At the r2SCAN level, orthorhombic Ho-Fe-Al compound HoFe2Al (space group Pmma) shows an energy of formation of -0.3 eV per atom.
At the r²SCAN+U+rVV10 level, monoclinic Ni(NO3)2·2H2O (space group P21/c) shows an energy of formation of -0.8 eV per atom.
At the r²SCAN+rVV10 level, monoclinic zirconium tantalum selenide ZrTa2Se6 (space group C2/m) shows an energy of formation of -1.1 eV per atom.
According to r2SCAN, orthorhombic titanium cobalt silicide TiCoSi (space group Pnma) has an energy of formation of -0.8 eV per atom.
At the r2SCAN level, rhombohedral Lu-Fe-Al compound Lu2FeAl3 (space group R-3m) shows an energy of formation of -0.4 eV per atom.
According to r2SCAN, Ba2HBr2F (space group P4/nmm) has an energy of formation of -2.6 eV per atom.
According to r2SCAN, L21 AlMnPd2 has an energy of formation of -0.7 eV per atom.
At the r2SCAN level, La3Co2Ga3 (space group Cmcm) (no spin) shows an energy of formation of -0.4 eV per atom.